DFT results

revTPSS gives TaAu2 (I4/mmm) a volume of 17.0 Å³/atom.